Computed values

Crystal; Symmetry; Case; Functional; Result; lab value
rutile SnO2; P42/mnm; gap: G0W0, wavelength: 589, thickness: 500; r²SCAN with independent particles and G0W0's gap, at long wavelengths; "zero-frequency IPA refractive index n(0) 1.91; independent-particle birefringence Δn in the long-wavelength limit 0.077"; refractive index = 2 (mean index), size of the birefringence = 0.1 (cassiterite, single crystal, at 589 nm)
Ba3Sn2; I4/mmm; -; r²SCAN+rVV10; "shear modulus G 11 GPa; tensile modulus 27 GPa"; -